Calculated properties

r²SCAN run on amorphous InGaZnO4, Zn atom (bonded to 4 O at 1.85 to 2.11 Å), defect-free, quenched sample 4 (remark: such values missed their lab check; a learned potential made the glass) finished: zinc-67 quadrupolar coupling C_Q = -31.2 MHz, asymmetry parameter of the nuclear quadrupole interaction = 0.78